Simulation summary

cluster of 3 Sn atoms on Ir(111), lowest-energy geometry found, no chemical reaction with the support by r2SCAN+rVV10 (remark: this method missed its lab check) → binding energy per atom against isolated adatoms (positive if bound) 0.05 eV, energy to detach one atom as an isolated adatom 0.07 eV, binding energy per atom against free atoms (positive if bound) 5.01 eV